First-principles data

Formula  System  Method  Remark  Result
hexagonal boron nitride  Ir at the B position  r2SCAN+rVV10  the spin is unsure  on-site magnetic moment of Ir in the -1 charge state, integrated over the PAW sphere 0.44 μB; on-site magnetic moment of Ir in the -3 charge state, integrated over the PAW sphere 0.47 μB
ferroelectric orthorhombic hafnium dioxide  Ir at the Hf position  DFT (r2SCAN)  the spin is unsure  on-site magnetic moment of Ir in the +2 charge state, integrated over the PAW sphere 1.53 μB; on-site magnetic moment of Ir in the 0 charge state, integrated over the PAW sphere 0.70 μB